## IrSr2, thin (110)-oriented layer, thickness ≈ 8 Å, Pt substituted for the outermost Ir
PBEsol results
work function: 2.77 eV

## InAlSb2 (P-4m2), neutral In vacancy, 32-atom cell
revTPSS results
remark: doubtful: the moment doesn't fit the electron count, so bands are partly filled on this k-mesh
net spin moment of the cell: 0.742 μB
largest spin moment on one atom: 0.024 μB

## CaPdZn2Ge (Imm2), (100) surface, 4.1 Å film
r2SCAN results
mean distance to the nearest neighbour: 2.605 Å
distance between the film's outermost nuclei: 3.502 Å
shortest distance between two atoms: 2.502 Å

## Ni4BaO8 (R-3m, #166), Br incorporated on the Ni sublattice (site 2 of 2), sublattice concentration 1/8
GAM results
density of states within about 0.4 eV of the Fermi level: 0.539 states/eV per atom
spin polarisation near the Fermi level: 17.20 %
net spin moment of the cell: 5.213 μB
largest spin moment on one atom: 1.510 μB